Simulation summary

* +2 charged peroxide defect (self-trapped holes) in amorphous InGaZnO₄ with a low density of 4.75 g cm⁻³, on atoms within a few Å of an O site at the VBM, initially bonded to Ga (1.85 Å), Zn (1.99 Å) and In (2.07 Å): r2SCAN (remark: a learned potential made the glass; not checked against measurements, and a related check on crystals missed; one site in one model; the holes would rather be in the valence band) (0/+2) transition level below the conduction band 1.71 eV, (0/+2) transition level above the valence band -0.63 eV